LiBa2Cd2Bi4 in Cmce was studied in r2SCAN+rVV10, where its formation enthalpy equals -0.66 eV per atom.

Within r2SCAN+U, barium nickel tungstate (Ba$_{2}$NiWO$_{6}$) in I4/mmm (no spin) is found to have a formation enthalpy of -2.46 eV per atom.

potassium magnesium carbonate (K$_{2}$Mg(CO$_{3}$)$_{2}$) in R$\bar{3}$m was studied in hybrid DFT (HSE06), where its formation enthalpy equals -1.96 eV per atom.

CdCrO4 in Cmcm was studied in r2SCAN+U, where its formation enthalpy equals -1.64 eV per atom.

Cu$_{3}$FeF$_{6}$ in P$\bar{3}$1m was studied in DFT (r2SCAN), where its formation enthalpy equals -1.72 eV per atom.

FeAlBr$_{6}$ in R3 was studied in DFT (r2SCAN), where its formation enthalpy equals -0.97 eV per atom.

Within DFT (r2SCAN), Ba$_{4}$Sr$_{3}$Co$_{2}$O$_{10}$ in Immm is found to have a formation enthalpy of -2.46 eV per atom.

Cs$_{5}$GdS$_{4}$ in P2$_{1}$2$_{1}$2 was studied in DFT-PBE, where its formation enthalpy equals -1.32 eV per atom.

Within r2SCAN+rVV10, chalcopyrite copper aluminum sulfide is found to have a formation enthalpy of -0.97 eV per atom.

Within DFT (r2SCAN), Li3FeO4 in Cmmm is found to have a formation enthalpy of -1.81 eV per atom.

Within DFT (r2SCAN), LiAlH4 in P-42c is found to have a formation enthalpy of -0.16 eV per atom. As measured, LiAlH4 (P21/c) has a formation enthalpy of -116.3 kJ/mol, or -0.2009 eV/atom (298.15 K).

PtB$_{3}$ in I4/mmm was studied in DFT-PBE, where its formation enthalpy equals 0.35 eV per atom.

Within hybrid DFT (HSE06), CsLuBiF$_{7}$ in Cmcm is found to have a formation enthalpy of -3.28 eV per atom.

MnSbO$_{4}$ in I4$_{1}$/a was studied in HSE06+D3, where its formation enthalpy equals -1.67 eV per atom.

Within DFT (r2SCAN), Ce$_{2}$Ni$_{12}$P$_{7}$ in P$\bar{6}$ is found to have a formation enthalpy of -0.78 eV per atom.

MgSn2P2 in R-3m was studied in rev-vdW-DF2, where its formation enthalpy equals -0.27 eV per atom.

Within HSEsol, Cs$_{2}$ZnBrCl$_{3}$ in P2$_{1}$/m is found to have a formation enthalpy of -1.80 eV per atom.

pyrite-type iridium(IV) sulfide was studied in DFT-PBE, where its formation enthalpy equals -0.30 eV per atom. As measured, IrS2 (Pnma) has a formation enthalpy of -0.4768 eV/atom.

NaLi$_{3}$Ag$_{2}$S$_{3}$ in Ama2 was studied in DFT-PBE, where its formation enthalpy equals -0.89 eV per atom.

Within r2SCAN+rVV10, Th(CO$_{3}$)$_{2}$ in C2/c is found to have a formation enthalpy of -2.32 eV per atom.

Sr$_{3}$Ir$_{4}$Sn$_{4}$ in I$\bar{4}$3m was studied in DFT (r2SCAN), where its formation enthalpy equals -0.58 eV per atom.

Within DFT-PBE, vanadium dioxide (VO$_{2}$) in P4$_{2}$/nmc is found to have a formation enthalpy of -2.20 eV per atom. Measurements on VO2 (P21/c) find a formation enthalpy of -716.1 kJ/mol (298 K).

UPt2Sn in P63/mmc was studied in DFT-PBE, where its formation enthalpy equals -0.60 eV per atom.

Tl2Pt3SeS3 in Pm was studied in r2SCAN+rVV10, where its formation enthalpy equals -0.46 eV per atom.